Computed values

crystal  system  theory  ground-state Bader charge of Zr [e]  Bader atomic charge q(Zr) in the core-hole final state, hole charge counted [e]
hydroxylated monoclinic ZrO2(-111), with 4.5 bridging OH per nm²  surface Zr atom (bonded to 6 O, and to N of the adsorbate; 1.5 Å below the adsorbate-free surface's top heavy atom) beside intact adsorbed pyridine, coverage 0.75 per nm²  r²SCAN on r²SCAN+rVV10 geometries  2.65  2.70